{"formula": "Y2SiCl2", "sg": "No. 166", "xc": "HSE06+D3", "net magnetic moment [μB/atom]": 0.00}